Calculated properties

Formula & Symmetry & Case & Method & Remark & Result \\
\hline
TaZrCrMo3 & R3m & on the lattice of HfZrCrMo3 & r2SCAN & without LO-TO splitting & ω_max(Γ) 335 cm^-1 \\
CdHg2ZnTe4 (cadmium mercury zinc telluride) & No. 8 & - & Stillinger-Weber (force field) & - & arithmetic mean of the Voigt and Reuss shear moduli 17.14 GPa; E_VRH 45.61 GPa; VRH Poisson's ratio 0.331; polycrystalline longitudinal elastic wave velocity vl 3.115 km s⁻¹; S-wave velocity of the polycrystalline material 1.566 km s⁻¹; Debye temperature from elastic constants 164.1 K \\
Ga5AlP4As2 & Pmm2 & - & PBE0 & - & calculated bandgap energy 2.6 eV \\
Sc2O2IBr & No. 12 & - & r²SCAN+D3(BJ) & - & volume 21 Å3/atom \\
ZnBr3 & C2 & on the lattice of HgBr3 & PBEsol & without LO-TO splitting & ω_max(Γ) 219 cm^-1 \\
V2Hf2CN3 & No. 123 & - & LDA & doubtful & magnetic moment 0.1 μ_B/atom \\
Hf-Sc-Ag compound HfScAg8 & No. 83 & - & PBEsol & - & second-order elastic constant C33 152.3 GPa; second-order elastic constant C44 76.85 GPa; VRH Poisson's ratio 0.334; polycrystalline longitudinal elastic wave velocity vl 4.198 km s⁻¹; S-wave velocity of the polycrystalline material 2.099 km s⁻¹; Debye temperature from elastic constants 271.7 K \\
RbLi7O4 (rubidium lithium oxide) & No. 215 & - & HSE06 & - & formation energy from the elements -1.5 eV atom⁻¹ \\
MgZn2O3 (magnesium zinc oxide) & No. 9 & - & r2SCAN & - & formation energy from the elements -2.0 eV atom⁻¹ \\
CsRbLa2O4 & P-6m2 & -1.5% biaxial strain in the (0001) plane & PBEsol & - & frequency of the lowest Γ-point optical mode (negative values denote imaginary frequencies) 35.84 cm^-1; average ε∞ 4.065; static refractive index n(0) averaged over directions 2.016; birefringence Δn (ne − no) -0.113 \\
Cd4GeS5 & No. 139 & - & r2SCAN & - & formation energy from the elements -0.6 eV atom⁻¹ \\
L11 NiCu & - & - & r2SCAN & without LO-TO splitting & ω_max(Γ) 293 cm^-1 \\
Co2NbSi3 (cobalt niobium silicide) & No. 115 & - & PET-OMat-S (machine-learned potential) & - & bulk modulus B 167 GPa \\
Ba-Mg-Au compound BaMgAu2 & No. 166 & - & SOGGA & - & D(E) averaged from about 0.2 eV below to about 0.2 eV above EF 0.482 states/eV per atom; mean Fermi speed 6.004 10⁵ m/s \\
Cs2AuBr (cesium gold bromide) & No. 166 & on the lattice of Cs2AuCl & B1WC & - & calculated bandgap energy 3.7 eV \\
CdAg2GeS2Se2 & No. 42 & - & PET-OMAD-S (machine-learned potential) & - & arithmetic mean of the Voigt and Reuss shear moduli 14.81 GPa; E_VRH 40.94 GPa; VRH Poisson's ratio 0.382; polycrystalline longitudinal elastic wave velocity vl 3.785 km s⁻¹; S-wave velocity of the polycrystalline material 1.655 km s⁻¹; Debye temperature from elastic constants 193.2 K \\
Y-Cu-Au compound Y2CuAu & No. 225 & - & HSE06 & - & calculated bandgap energy 0.0 eV \\
LiInS (lithium indium sulfide) & No. 63 & - & HISS & - & CBM effective mass 0.13 m₀ \\
KAgF2 (potassium silver fluoride) & No. 166 & - & HSE06+BSE & - & lowest direct exciton binding energy 2.316 eV; spectral position of the lowest-energy bright exciton 3.706 eV; refractive index at λ = 589 nm from the Bethe–Salpeter equation 1.833 \\
In6Cd3SrO12Te & No. 160 & - & TM & - & formation energy from the elements -1.4 eV atom⁻¹ \\
AgK2SbO4 & No. 82 & -2% biaxial strain in the (001) plane & r²SCAN+SOC & - & calculated smallest direct gap 1.233 eV \\
MgHg3ZnTe5 & R3m & - & SOGGA11 & - & volume 37 Å3/atom \\
Ti-Ga-Al compound TiGaAl2 & No. 139 & - & AM05 & - & calculated bandgap energy 0.0 eV \\
BeTe (beryllium telluride) & No. 216 & -0.5% uniaxial strain along [001] & SCAN & - & E_strained − E_unstrained 0.166 meV atom⁻¹; uniaxial stress (tension positive) -0.405 GPa \\